compound  case  method  remark  perpendicular height above the outermost heavy atom of the adsorbate-free substrate [Å]
clean (0001) surface of β-Si3N4  C atom (in C5MoO5; bonded to O and Mo, and to N of the surface; C-O 1.27 Å, C-Mo 2.06 Å, C-surface N 1.44 Å) of reacted Mo(CO)6 (split into C5MoO5 (on N and Si) and CO (on N and Si)), surface concentration Γ = 0.67 nm⁻²  r²SCAN+rVV10  the surface is metastable, as it has a lower form; other products may be lower  0.9
surface-fluorinated monoclinic HfO2(001) bearing 7.6 bridging fluorine atoms per square nanometer  F atom (in F5Mo; bonded to Mo; F-Mo 1.85 Å) of reacted MoF6 (split into F5Mo (on Hf and O) and F (on Hf)), surface concentration Γ = 0.95 nm⁻²  r²SCAN+rVV10  one of several forms of this termination; the surface is metastable, as it has a lower form; other products may be lower  3.3
Si(100)-(2×1), with one F on each dimer atom  F atom (in F4S, which has no bond to the surface; bonded to S; F-S 1.75 Å; one of 2 alike) of reacted SF6 (split into F4S (with no bond to the surface) and 2 × F (on Si)), coverage 0.85 per nm²  r²SCAN+rVV10  other products may be lower  -0.3
α-cristobalite SiO2 (101) with silanol number αOH = 4.9 nm⁻² (single silanols)  Cl atom (in Cl3HW; bonded to W; Cl-W 2.27 Å) of the adsorbed product of the step O-WCl4* + AlHMe2 → O-WHCl3* + AlMe2Cl (earlier: WCl5 binds at O-H and loses Cl as HCl), surface concentration Γ = 0.61 nm⁻²  r²SCAN+rVV10  the product may have lower forms  2.9
amorphous Al2O3 with a surface OH density of 7.2 nm⁻²  O atom (bonded to C and Ti, and to Al of the surface; O-C 1.44 Å, O-Ti 1.99 Å, O-surface Al 1.89 Å) of intact adsorbed Ti(OiPr)4, surface concentration Γ = 0.45 nm⁻²  r²SCAN+rVV10  one small patch, and a learned potential made the glass; the surface is metastable, as it has a lower form; a bond of the surface opens  -0.1
bare Pd(111)  C atom (bonded to O and 2 C, and to Pd of the surface; C-O 1.33 Å, C-C 1.47 to 1.53 Å, C-surface Pd 2.12 Å) of intact adsorbed hexafluoroacetylacetone (enol), coverage 0.95 per nm²  r²SCAN+rVV10  -  2.1
adsorbate-free Al(111)  F atom (in F3S, which has no bond to the surface; bonded to S; F-S 1.68 Å) of reacted SF6 (split into F3S (with no bond to the surface) and 3 × F (on Al)), surface concentration Γ = 0.91 nm⁻²  r²SCAN+rVV10  other products may be lower  4.6